| compound | symmetry | case | functional | remark | result |
|---|---|---|---|---|---|
| indium gallium zinc oxide | No. 160 | substitutional lithium on the indium site | DD-RSH-CAM | this charge state isn't settled | shortest Li–O separation, defect charge -2 2.24 Å; displacement of Li from the lattice site in charge state -2 0.07 Å |
| polar orthorhombic (Pca21) ZrO2 with Sn on 6.25% of the cation sites and uncompensated vacancies on 3.12% of the O sites | - | stress-free, one quasi-random Zr30Sn2O62 cell | r2SCAN+rVV10 | - | mean Z* of Sn 3.42 e; mean Z* of Zr 5.39 e; mean Z* of O -2.72 e |
| gaseous Cu(hfac)(cod) | - | 10 Pa in 100 Pa of N2, cod: 1,5-cyclooctadiene, hfac: hexafluoroacetylacetonate | unimolecular rate theory on PBE0-D3(BJ) | the same calculation in ωB97M-V missed its lab check on main-group rates; faster routes may be missing | log10(k<sub>max</sub> / s⁻¹) for total one-step unimolecular decomposition at 100 °C, with k<sub>max</sub> an upper bound -6.2; log10(k<sub>max</sub> / s⁻¹) for total one-step unimolecular decomposition at 200 °C, with k<sub>max</sub> an upper bound -0.7; log10(k<sub>max</sub> / s⁻¹) for total one-step unimolecular decomposition at 300 °C, with k<sub>max</sub> an upper bound 2.9; log10(k<sub>max</sub> / s⁻¹) for total one-step unimolecular decomposition at 400 °C, with k<sub>max</sub> an upper bound 5.3; minimum possible temperature for the overall single-step unimolecular decomposition rate to reach 0.01 s⁻¹ 170 °C |
| (10-10) surface of fluorinated wurtzite-type ZnO, 11.9 F atoms/nm² | - | reaction Zn* + pyridine(g) → Zn(py)* (py = pyridine) at a top Zn atom (originally bonded to 4 F and 1 O), lateral cell area of 1.34 nm² | RPBE//r2SCAN+rVV10 | not checked against measurements; a state may be metastable; the surface is metastable, as it has a lower form | reaction energy for uptake of the ligand 0.23 eV |
| α-cristobalite SiO<sub>2</sub>(101) surface with 4.9 single silanol groups per nm² | - | N atom (in C6H18HfMgN3O; bonded to 2 C, Hf and Mg) of the adsorbed product of the step Mg-O-H* + Hf(NMe2)4 → Mg-O-Hf(NMe2)3* + HNMe2 (earlier: MgCp2 binds at O-H and loses Cp as CpH, then H2O replaces the grafted group's Cp with OH, releasing CpH), surface coverage 0.61 nm⁻² | PBEsol ΔSCF on r2SCAN+rVV10 geometries | not checked against measurements; the product may have lower forms | N 1s BE shift from N attached to 2 C and one Hf in TDMAHf vapor 0.94 eV |
| gas-phase dissociative ionization e⁻ + iBu → CH3CH(CH)CH3 + H⁺ + 2 e⁻ | - | parent molecule: isobutyl radical | B2GP-PLYP-D3(BJ)//ωB97X-D3(BJ) | not checked against measurements | thermochemical onset at 0 K 18.12 eV |
| the Σ5 (310)[001] symmetric tilt grain boundary in fcc Cu | - | - | r2SCAN | - | distance from the centre of the largest interstitial void to the nearest atomic nucleus 2.03 Å |
| nitrogen vacancy near the SiO<sub>2</sub>/GaN(1-100) interface | - | d = 1.8 Å from interface 2 into GaN, NN: 4 Ga | HSE06 | one site in one model; not converged with the cell's size; this method missed its lab check | spacing of the (q/q−1) and (q+1/q) charge transition levels, U_eff = ε(q/q−1) − ε(q+1/q), at q = -1 1.66 eV; spacing of the (q/q−1) and (q+1/q) charge transition levels, U_eff = ε(q/q−1) − ε(q+1/q), at q = -2 -0.30 eV |
| pre-reaction complex for the gas-phase abstraction reaction AlCl3 + H → AlCl2 + HCl | - | doublet | PBE0-D3(BJ)//ωB97X-D3(BJ) | not checked against measurements | enthalpy relative to the separated reactants at 298 K -15.2 kJ/mol |
| reaction Ru(EtCp)2(g) + AlH3(N(CH3)3)(g) → RuAl(s) + 2 cyclo[C(CHCH3)CHCHCHCH](g) + N(CH3)3(g) + 5/2 H2(g) | - | - | ωB97M-V with measured sublimation enthalpies and rev-vdW-DF2's formation energy of the solid | this method missed its lab check | ΔH<sub>r</sub> at 298 K 1.45 eV |
| amorphous Si3N4 with 4.3 NH2 and 4.3 NH per nm² | - | reaction C2H5S2* + H* → ethanedithiol at a full inhibitor layer of 1,2-ethanedithiol (bound by ethanedithiol + NH2* → C2H5S2* + NH3; 3.4 per nm²), 1.16 nm² cell | r2SCAN+rVV10 | one patch of a glass that a learned potential made; the reference surface relaxed to a lower form; the slab has a lower form | Bader charge of the reacting Si atom at the transition state 3.09 e; Bader charge of the reacting N atom at the transition state -2.24 e; Bader charge of the reacting H atom at the transition state 0.27 e; Bader charge of the reacting S atom at the transition state -0.46 e |
| gas-phase reaction As(nPr)3 → AsH(nPr)2 + propene | - | - | CCSD(T)//PBE0-D3(BJ) | not checked against measurements | ΔH‡_298K for a single step 264.1 kJ/mol |
| otherwise hydrogen-terminated Si(111) surface | - | reaction AsH3(g) → AsH2* + H* (dissociative adsorption) at two neighbouring top atoms (bare Si and bare Si), 1.15 nm² slab cell | RPBE//r2SCAN+rVV10 | r2SCAN+rVV10 missed its lab check on barriers; a barrierless path may exist | surface reaction barrier from the adsorbed reactant, E<sub>act</sub> 0.02 eV; E<sub>TS</sub> relative to separated reactants -0.31 eV; E<sub>a</sub>,rev 1.95 eV |
| Ru(0001), with a quarter layer of O in hcp hollows (2×2) | - | N atom (bonded to H and 2 Si) of intact adsorbed SiMe3(NHSiMe3), coverage 0.99 per nm² | r2SCAN on r2SCAN+rVV10 geometries | - | ground-state Bader charge of N -1.96 e; Bader atomic charge q(N) in the core-hole final state, hole charge counted -1.56 e; Bader electron gain ΔN of the adsorbate in response to core ionization (overestimates the transferred charge) 0.33 |
| fragmentation of an isolated VO(NH<sub>2</sub>)<sub>2</sub> molecule into VO(NH<sub>2</sub>)⁻ and NH<sub>2</sub> upon electron attachment | - | - | ωB97M-V//ωB97X-D3(BJ) | not checked against measurements | thermochemical onset at 0 K 2.77 eV |
| rock-salt scandium antimonide | No. 225 | DFT-r2SCAN optimised crystal structure | LAK + Boltzmann transport with a constant relaxation time | the same calculation in r2SCAN missed its lab check on Hall coefficients for a constant mean free path; without dispersion, so weakly bound layers or chains may lie too far apart; the mean Hall coefficient's sign depends on the scattering that is assumed | ordinary low-field Hall coefficient R<sub>H</sub> at 295 K (negative for electrons) 5.79 ×10⁻¹⁰ m³/C |
| amorphous Al<sub>2</sub>O<sub>3</sub> with 7.2×10¹⁴ F atoms/cm² | - | reaction Al(HCOO)* + F* + HCOOH(g) → Al(HCOO)2* + HF(g) at a top Al atom (originally bonded to 2 O and 2 F), lateral cell area of 1.11 nm² | ωB97M-V//r2SCAN+rVV10 | not checked against measurements; a state may be metastable; one patch of a glass that a learned potential made; the surface is metastable, as it has a lower form | reaction energy for uptake of the ligand 0.00 eV |
| gaseous SiH3(Me-amd) | - | name: (N,N'-dimethylacetamidinato)silane | ωB97M-V//ωB97X-D3(BJ) | not checked against measurements | ionization energy without geometry relaxation 8.18 eV; adiabatic IP (cation undergoes rearrangement) 7.27 eV |
| the reaction CH2C* → CH2* + C* on Ni/Si-terminated NiSi(010) (axes b < a < c) | - | - | harmonic transition-state theory on optB88-vdW//rev-vdW-DF2 | the same calculation in rev-vdW-DF2 missed its lab check on barriers | log10 of the rate constant of the forward reaction in s⁻¹ at 200 °C -6.0; log10 of the rate constant of the forward reaction in s⁻¹ at 300 °C -2.6; log10 of the rate constant of the forward reaction in s⁻¹ at 400 °C -0.3; log10 k<sub>b</sub> (s⁻¹ per site, unit coverages) at 300 °C -0.6 |
| AlN:Ca,Ti (4.17 and 4.17 cat%, respectively), layered hexagonal structure with the layers fixed flat | - | zero stress, one Al<sub>44</sub>Ca<sub>2</sub>Ti<sub>2</sub>N<sub>48</sub> special quasirandom structure (SQS) | LDA | not checked against measurements | ΔE relative to wurtzite 153.0 meV per formula unit |
| reaction Rh(CH2CHCHCH2)(Cp)* + O* → Rh(cyclo[CCHCHCHCH])(CH2CHCHCH2)* + OH* on Rh(111) | - | - | RPBE//rev-vdW-DF2 | - | activation barrier with respect to the separately adsorbed reactants 1.40 eV |
| bare W(110) | - | reaction [C4H7O]* + Mo(NtBu)2(NMe2)2 → NMe2* + [C4H7O]Mo(NtBu)2(NMe2)* (Mo(NtBu)2(NMe2)2 = bis(tert-butylimido)bis(dimethylamido)molybdenum) at a full inhibitor layer of butanal (bound by butanal → C4H7O* + ½ H2; 4.0 per nm²), 1.48 nm² cell | r2SCAN+rVV10 | - | reacting Mo–O bond distance at the saddle point 2.12 Å; reacting Mo–N bond distance at the saddle point 2.55 Å; reacting N–W bond distance at the saddle point 2.18 Å; reacting O–W bond distance at the saddle point 2.57 Å |
| Σ51 (117)[1-10] symmetric tilt grain boundary in fcc Ir | - | - | r2SCAN + Landauer transport | this method missed its lab check | resistance-area product 0.604 fΩ m²; mean electron reflectivity 55.2 %; area-normalized Landauer conductance 0.9133 ×10¹⁵ S/m² |
| dissociation of Al(CH<sub>3</sub>CH(CH<sub>2</sub>)CH<sub>3</sub>)2I* into Al(CH<sub>3</sub>CH(CH<sub>2</sub>)CH<sub>3</sub>)2* and I* on Al-terminated θ-CuAl<sub>2</sub>(001) | - | - | optB88-vdW//rev-vdW-DF2 | this method puts whole depositions too far uphill | reaction energy E<sub>rxn</sub>, non-interacting separate adsorbates 0.17 eV |